Computed values

SrCa2Zn2P4 (C2/m) was studied in DFT-HSE06, where its ΔE_mix vs. C2/m Sr3Zn2P4 and C2/m Ca3Zn2P4 equals 23.38 meV per atom.